First-principles data

TiSn4Se10 (space group C2/m); rVV10; electronic density of states near the Fermi level (within about 0.4 eV) 0.331 states/eV per atom; G<sub>H</sub> 15.48 GPa; E<sub>VRH</sub> 40.62 GPa; Hill-averaged Poisson ratio 0.312
HfZr<sub>5</sub>GaSb<sub>2</sub> (space group Amm2, No. 38); DFT (r2SCAN); atomic volume 21.9 Å³/atom
Co<sub>4</sub>AgSe<sub>8</sub> (space group I-4m2, No. 119), neutral vacancy on the Se sublattice (3-fold site), 26-atom cell, from the pure elements; DFT (LDA) (remark: doubtful: it includes the strain energy of another functional's geometry); defect formation energy 2.00 eV
MgZn<sub>7</sub>S<sub>7</sub>Te (space group P1, No. 1), neutral vacancy on the S sublattice (site 5 of 7), 32-atom cell; hybrid DFT (HSE06); computed largest E<sub>g</sub> near the Fermi energy 2.342 eV; computed E<sub>LUMO</sub> − E<sub>HOMO</sub> 2.342 eV
Heusler ZrNi<sub>2</sub>In, (110) face, 4.4 Å film; vdW-DF-C09; work function Φ 3.77 eV
Ga<sub>2</sub>Te<sub>5</sub> (space group C2/m, No. 12), free-standing 2D crystal, 2 layers; r²SCAN+D4; IP 5.05 eV
Mn2Cr3FeO8 (space group R-3m), neutral Cr vacancy, 28-atom cell; DFT-PBEsol; total spin magnetic moment of the cell 2.005 μ_B; maximum spin magnetic moment on a single atom 3.750 μ_B
Nb<sub>2</sub>W<sub>2</sub>S<sub>5</sub>Se<sub>3</sub> (space group Cm, No. 8); rVV10; electronic density of states near the Fermi level (within about 0.4 eV) 0.412 states/eV per atom
Fe<sub>3</sub>Co<sub>2</sub>Ni<sub>7</sub> (space group Amm2, No. 38), neutral vacancy on the Co sublattice, 24-atom cell; DFT-PBEsol; electronic density of states near the Fermi level (within about 0.4 eV) 0.844 states/eV per atom; spin polarization around the Fermi energy -49.08 %; total spin magnetic moment of the cell 30 μ_B; maximum spin magnetic moment on a single atom 2.862 μ_B
Ba3NiO4 (space group R-3c), B substituting for Ni, 1 in 4; r²SCAN+rVV10 (remark: doubtful: the run may have ended in a false, metastable or unconverged electronic or spin state); computed largest E<sub>g</sub> near the Fermi energy 1.100 eV; computed E<sub>LUMO</sub> − E<sub>HOMO</sub> 0.000 eV
In6AlP6As (space group R3m), Sn substituting for In (site 1 of 6), 1 in 18; DFT (LDA) (remark: doubtful: it includes the strain energy of another functional's geometry); ΔE<sub>sub</sub> 0.99 eV
SnSi<sub>5</sub>N<sub>8</sub> (space group Pm, No. 6); PBEsol+D3(BJ); atomic volume 11.2 Å³/atom